{"formula": "RuO(chd)* → RuO* + chd* on the Ru(10-11) surface", "case": "chd: 1,3-cyclohexadiene", "xc": "optB88-vdW//rev-vdW-DF2", "remark": "the same calculation in rev-vdW-DF2 missed its lab check; the path may rise further; only an estimate, as no saddle converged", "activation barrier from the adsorbed reactant [eV]": 1.00}
{"formula": "reaction Mo(PhEt)* → Mo* + PhEt* on Mo(321)", "case": "PhEt: ethylbenzene", "xc": "optB88-vdW//rev-vdW-DF2", "remark": "the same calculation in rev-vdW-DF2 missed its lab check; the barrier may be too low, as DFT didn't follow the whole path", "activation barrier from the adsorbed reactant [eV]": 0.81}